- dissociation of adsorbed AlCl₂I into adsorbed AlClI and Cl on the Al/Rh-terminated RhAl(110) surface: RPBE//rev-vdW-DF2 (remark: a pose with a barely broken bond is lower; the saddle has no imaginary mode on a rigid slab) activation energy from the adsorbed reactant 0.06 eV
- elementary step acac* + HCOOH* -> Hacac* + HCOO* on the Ru(0001) surface, Hacac: acetylacetone (enol), acac: acetylacetonate: rev-vdW-DF2 dTS(O-H), breaking bond 1.15 angstrom, O-H bond length in the transition state (forming bond) 1.32 angstrom, TS imaginary mode frequency with a frozen slab (absolute value) 573 cm^-1, q_ads(TS), net Bader charge -0.91 e, ΔE_ZPE‡ for the forward reaction -0.15 eV
- diamond cubic Si (space group Fd3̄m, cubic), germanium–vacancy pair (Ge_Si–Vac_Si), spin state with total moment 1 μB for defect charge -1 and 0 μB for defect charge -2, metastable form of the defect at charge -1: HSE06 (remark: one vibration describes it poorly; such barriers missed their lab check, and real ones can be far lower) classical thermal barrier for electron capture from the 1D configuration-coordinate model, starting charge state -1 0.07 eV, non-radiative electron-capture barrier by Marcus theory, starting from charge state -1 0.02 eV, ΔEb for h⁺ capture (Marcus), initial charge state -2 0.44 eV
- extra potassium atom in amorphous SiOₓ where x = 1.5, charge state +1, averaged over cells: r2SCAN (remark: the glass is a bond-switching model) total magnetization at the starting point of the migration path 0 Bohr magnetons, dNN(K) in the initial state of migration 2.78 angstrom, E_strain of the glass (initial state of migration) 0.26 eV